First-principles data

Compound & Symmetry & Method & Result \\
\hline
Ba$_2$AuAs$_3$ & No. 69 & r²SCAN+rVV10 & electric field gradient V$_{zz}$ at Au 32.0 ×10²¹ V/m²; EFG asymmetry parameter η at the Au site 0.79; absolute value of the nuclear quadrupole coupling constant of gold 423 MHz; maximum gold nuclear quadrupole resonance (NQR) frequency 233 MHz \\
Ba$_2$Au$_6$SnSi & No. 166 & r2SCAN & electric field gradient V$_{zz}$ at Au -18.3 ×10²¹ V/m²; EFG asymmetry parameter η at the Au site 0.03 \\